Calculated properties

1. HfZrTi2Se2Te6 (Pm), 1 + 1 superlattice: r²SCAN+D3(BJ) avg. distance from Zr to its 6 NNs 2.842 Å, avg. distance from Hf to its 6 NNs 2.819 Å
2. ordered Hf0.25Zr0.25Ti0.5Te2 (P2/m, No. 10), 1/1 superlattice: r²SCAN+D3(BJ) avg. distance from Zr to its 6 NNs 2.877 Å, avg. distance from Hf to its 6 NNs 2.855 Å